Q: What does PET-OMAD-S (machine-learned potential) give for monoclinic Mg3SbAs5 (Cc, monoclinic)?
A: The transverse speed of sound in a polycrystal is 2.394 km/s and the elastic Debye temperature is 282.2 K.

Q: What does MACE-MPA-0 (machine-learned potential) give for orthorhombic AlGaSiO5 (Cmc21, orthorhombic)?
A: The transverse speed of sound in a polycrystal is 4.599 km/s and the elastic Debye temperature is 713.6 K.